Within DFT (PBEsol), FeNiPd3Au intermetallic (space group #47) (superlattice with a 1 + 1 repeat) is found to have a net moment of 0.78 μB per atom.
IrCo2Ni2 intermetallic (space group #83) (superlattice with a 1 + 1 repeat) was studied in WC, where its net moment equals 0.87 μB per atom.
manganese aluminum gallium germanide (Mn2Al4GaGe) (space group #164) (superlattice with a 2 + 2 repeat) was studied in EV93, where its net moment equals 0.18 μB per atom.
Experimentally, Fe2C (ε) has a saturation moment per atom of 1.15 μB. iron carbide (Fe2C) (space group #58) was studied in HSEsol, where its net moment equals 1.41 μB per atom.